## TaAl3 (I4/mmm), D022 structure, in compression along [110], other stresses relaxed
DFT-r2SCAN results
remark: past the first instability in r2SCAN
true compressive stress at 14% compression: 84.2 GPa
true compressive stress at 16% compression: 105.1 GPa
true compressive stress at 18% compression: 129.8 GPa
true compressive stress at 20% compression: 158.2 GPa
true compressive stress at 22% compression: 191.3 GPa
true compressive stress at 24% compression: 228.5 GPa

## hydroxylated (-111) surface of monoclinic ZrO2 with 4.5 bridging OH groups per nm², Si atom (bonded to 3 H and N, and to 2 O of the surface) of intact adsorbed trisilylamine, θ = 0.75 nm⁻²
PBEsol ΔSCF on r²SCAN+rVV10 geometries results
remark: its lab check passed, but had no case like this
Si 2p3/2 binding energy (referenced to the vacuum level of the adsorbate-free surface, calibrated to one measured line): 105.44 eV

## bare (0001) β-Si3N4, N atom (bonded to 2 C and Si, and to Si of the surface; one of 2 alike) of intact adsorbed SiMe2(NMe2)2, θ = 0.67 nm⁻²
r²SCAN ΔSCF on r²SCAN+rVV10 geometries results
remark: its lab check passed, but had no case like this; the surface is metastable, as it has a lower form; at best metastable, as a reacted form is lower
N 1s binding energy (referenced to the vacuum level of the adsorbate-free surface, calibrated to one measured line): 405.75 eV
nitrogen 1s core-electron binding energy shift (ΔCEBE) from the same level in the substrate: 3.12 eV
ΔBE_initial(N 1s) vs. substrate peak: 2.93 eV
final-state component of the N 1s CLS (referenced to the substrate line): 0.19 eV

## titanium(III) nitride (Fm-3m), ordered Hf-for-Ti substitution (1 per 8 Ti sites), neutral Ti7HfN8 cell of symmetry Fm-3m, in tension along [100], other stresses relaxed
RPBE results
true stress σ at a tensile strain of 15%: 27.2 GPa
true stress σ at a tensile strain of 17.5%: 26.4 GPa

## hexagonal tantalum(III) nitride (P-62m), Ge_i diffusion
DFT-r2SCAN results
Bader charge on Ge at the saddle point: -0.07 e
magnetic moment of Ge at the transition state: 0.02 μB
transition-state relaxation volume: 24.4 Å^3
d_min(Ge-N) at the TS: 1.84 Å
d_min(Ge-Ta) at the TS: 2.31 Å

## elemental silicon, complex of a substitutional As atom and a substitutional As atom, total spin moment of 1 μB in the +1 charge state and 0 μB in the 0 charge state
HISS results
remark: it has rearranged away from the named sites; the pair isn't bound at some charges; such values missed their lab check
E(q = +1, Req of q = 0) − E(q = +1, Req of q = +1): 0.79 eV
E(q = 0, Req of q = +1) − E(q = 0, Req of q = 0): 0.14 eV

## fluorite calcium difluoride, substitutional Re on the Ca site
DFT-r2SCAN results
remark: the spin is unsure
number of unpaired electrons in the -2 charge state: 3
number of unpaired electrons in the -3 charge state: 4
number of unpaired electrons in the -4 charge state: 3
Re site-projected magnetic moment inside the PAW augmentation sphere, defect charge +4: 0.85 μB
Re site-projected magnetic moment inside the PAW augmentation sphere, defect charge +3: 1.76 μB
Re site-projected magnetic moment inside the PAW augmentation sphere, defect charge +2: 0.90 μB

## amorphous In-Ga-O with In:Ga = 1:2, O atom (bonded to 1 In and 2 Ga; 3.93 Å from the defect) at interstitial H (charge -1; as H on metal; nearest metals In at 1.8 Å, In at 2.0 Å, Ga at 2.7 Å, Ga at 2.9 Å and Ga at 3.0 Å)
DFT-r2SCAN results
remark: not checked against measurements; a learned potential made the glass; usually not the lowest form at this charge; without the cell's charged background, about 0.2 eV higher per unit of positive charge; with the core hole its sign may differ
initial-state O 1s core-level binding energy shift relative to the O average in the defect-free film: -1.09 eV
initial-state O 1s core-level shift (CLS) from the same atom's binding energy in the pristine structure: -0.23 eV

## rhombohedral IGZO (R3m), substitutional Co on the Zn site, 1×10²⁰ neutral defects per cm³, each with 3 unpaired electrons, host modeled as ordered
r²SCAN + T-matrix and Boltzmann transport results
remark: this method missed its lab check; leaves out scattering by the defect's spin or reorientation; the real, disordered material conducts heat much less well
mean rate of pure mass-difference scattering of phonons by defects at 0.5 THz: 5.2e-05 ns⁻¹
mean rate of pure mass-difference scattering of phonons by defects at 1 THz: 0.00092 ns⁻¹
mean rate of pure mass-difference scattering of phonons by defects at 1.5 THz: 0.0056 ns⁻¹
mean rate of pure mass-difference scattering of phonons by defects at 2 THz: 0.022 ns⁻¹
mean rate of pure mass-difference scattering of phonons by defects at 3 THz: 0.29 ns⁻¹
mean rate of pure mass-difference scattering of phonons by defects at 4 THz: 1.2 ns⁻¹

## interstitial O near the interface of orthorhombic Hf0.5Zr0.5O2(100) on amorphous Al2O3, 0.6 Å into the orthorhombic Hf0.5Zr0.5O2 from interface 1, bonded to 1 Al + 1 Hf + 1 O + 1 Zr at charge +2, bonded to 1 Al + 1 Hf + 1 Zr at charge -2
DFT-HSE06 results
remark: one site in one model
net magnetic moment (spin only) in charge state 0: 0.00 μB
distance from the O atom to its nearest bonded neighbour, O, charge state 0: 1.394 Å
q_IAO(O), charge state 0: -0.35 e

## aluminium antimonide, substitutional I on the Sb site
r²SCAN+rVV10 results
dNN(I–Al) at q = 0: 2.87 Å
I dopant offset from the lattice site at q = 0: 0.14 Å

## polar Pca2₁ phase of Hf0.5Zr0.5O2 with 6.25 cat.% Al and Cl on 3.12% of anion sites, zero external stress, single Hf15Zr15Al2O62Cl2 SQS cell, concerted ferroelectric switching by O migration across the cation layers via Pbcm
r²SCAN+rVV10 results
remark: this method missed its lab check; real films switch at far lower fields
intrinsic coercive field from the maximum slope of the switching path, forward: 17.0 MV/cm
intrinsic switching field from the maximum slope of the energy path, backward: 16.8 MV/cm

## hexagonal lanthanum sesquioxide (P-3m1), substitutional Sn on the La site, spin-polarized, total moment 0 μB at charge state +1 and 1 μB at charge state 0, not the lowest-energy structure but a metastable one at charge state +1
DFT-r2SCAN results
remark: one charge is never the lowest (negative U); the host also self-traps holes; such values missed their lab check
emission FWHM at 0 K for hole capture in charge state 0: 0.45 eV

## dissociation of [Y(C4H4O6)(H2O)5]⁺ into [Y(C4H3O6)(H2O)5] and H⁺ in aqueous solution, ligand, in any protonation state: L-tartrate
r²SCAN-D4/SMD//B3LYP-D4 with 12 explicit outer waters results
remark: the same calculation in ωB97M-V/SMD missed its lab check; the method's mean absolute error on like measurements is 2.6 log units
acidity constant pK_a at 25 °C: 5.3

## a-In–Ga–Zn–O with cation ratio In:Ga:Zn = 3:2:1, O atom (bonded to 1 Ga and 3 Zn at 1.85 to 2.20 Å), quenched sample no. 6, free of defects
HSE06 on r²SCAN geometries results
remark: such values missed their lab check; a learned potential made the glass; the sign means little, as η is near 1
nuclear quadrupole coupling constant C_Q of ¹⁷O: -3.34 MHz

## Si4O5N2 film on the Si(001) substrate, N atom (bonded to 3 Si at 1.75 to 1.88 Å; 2.9 Å from the defect's centre; 2.0 Å into the amorphous Si4O5N2 from the interface) at an N vacancy (charge 0; spin moment 1 μB; 1.6 Å into the amorphous Si4O5N2 from the interface) in a stack
PBEsol ΔSCF on HSE06 geometries results
remark: atoms' shifts narrowly missed their lab check; one small model of the interface; the carrier is trapped on other atoms nearby
initial-state contribution to the N 1s core-level shift relative to the same atom without the defect: 0.20 eV
final-state contribution to the N 1s core-level shift relative to the same atom without the defect: -0.13 eV